{"compound": "Cu2SnI4", "space_group": "C2/m", "method": "r2SCAN+rVV10", "electron mass within layers [m_e]": 0.39, "electron density of states mass [m_e]": 0.92, "effective density of conduction states at 300 K [per cm³]": 2.2e+19, "distance to the next conduction band [eV]": 0.24, "hole mass [m_e]": 1.1, "hole mass within layers [m_e]": 1.2}
{"compound": "triclinic CsS3", "space_group": "P-1", "method": "hybrid DFT (HSE06)", "calculated least direct gap [eV]": 2.72, "calculated band gap with spin-orbit coupling [eV]": 2.51}